β-Ga2O3 [C2/m], Ca on Ga's site next to interstitial H, on the Ga site with 6 O neighbours at a mean 2.00 Å, net spin 1 μB at charge +1 and 0 μB at charge 0 by HISS (remark: such values missed their lab check) → emission FWHM at 0 K for electron capture in charge state +1 0.59 eV
3C-silicon carbide [No. 216], interstitial H atom (H(i)), total spin moment of 1 μB in the 0 charge state and 0 μB in the -1 charge state, with a metastable structure in the 0 charge state by DD-r²SCAN (remark: one charge is never the lowest (negative U); such values missed their lab check) → emission FWHM at 0 K for electron capture in charge state 0 0.45 eV, 0 K emission peak width (FWHM) for capture of a VBM hole by the -1 charge state 0.46 eV
monoclinic hafnium oxide [No. 14], F incorporated on the O sublattice paired with Lu incorporated on the Hf sublattice (FO–LuHf), oxygen site having 3 hafnium neighbours, mean distance 2.08 Å, excess of spin-up over spin-down worth 0 μB at charge 0 and 1 μB at charge -1 by HISS (remark: depends on the cell's size; the host also self-traps holes; such values missed their lab check) → 0 K emission peak width (FWHM) for capture of a VBM hole by the -1 charge state 0.57 eV